| formula | case | method | remark | result |
|---|---|---|---|---|
| α-cristobalite SiO2(101) with 4.9 single silanols per nm² | reaction O-WCl4* + H2O → O-WCl3(OH)* + HCl (co-reactant's ligand exchange; following O-H* + WCl5 → O-WCl4* + HCl; the grafted W is bonded to one O and one OH of the surface), 1.63 nm² cell | r2SCAN+rVV10 | this method missed its lab check on barriers; the saddle may be that of another motion | activation barrier relative to the adsorbed state 1.11 eV; transition-state energy relative to the separated reactants -0.24 eV; backward barrier from the adsorbed products 0.00 eV; overall energy barrier including desorption (largest rise from any state to a later one) 1.56 eV |
| Si(111) capped by a monolayer of H, one on each topmost Si | etch step (*Si)GeH3 + HCl(g) → *SiH + GeH3Cl(g) (HCl breaking the last Ge-Si back bond), 1.15 nm² cell | ωB97M-V//r2SCAN+rVV10 | r2SCAN+rVV10 missed its lab check on barriers | activation barrier relative to the adsorbed state 1.76 eV; transition-state energy relative to the separated reactants 1.61 eV; backward barrier from the adsorbed product state 1.99 eV; overall barrier including desorption (largest rise from any state to a later one) 1.76 eV |